initially bare Si(100), with buckled dimers (p(2×2)), then modified (added Cl: 10.2 per nm²), recoil ejection of Cl from the surface, kick along the outward normal to the Cl atom, which has 1 Cl-Si bond to the surface and is outermost, 1.18 nm² cell at 0 K
functional: r2SCAN molecular dynamics
remark: this method missed its lab check on differences between elements' cohesive energies; may be off, as the trajectory didn't conserve energy well
threshold energy for recoil ejection of Cl in the form of Cl₃Si: 3.67 eV

HCl-modified a-InGaZnO₄ (7.7 HCl per nm² added to the bare surface), recoil ejection of GaCl from the surface, kick along the outward normal to the group GaCl as a whole with ligands that it shared with its neighbours, which has 3 Ga-O, 1 Ga-Cl and 1 Cl-Zn bonds to the surface and whose Ga lies 4.11 Å below the highest atom, 1.16 nm² cell at 0 K
functional: r2SCAN molecular dynamics
remark: not checked against measurements; may be off, as the trajectory didn't conserve energy well; may be lower, as a weaker kick's trajectory was cut short; it passes close to another atom; a learned potential made the glass; the threshold for a recoil of one of its atoms alone could be quite different
threshold energy for recoil ejection of Ga in the form of GaCl₂(OH): 12.2 eV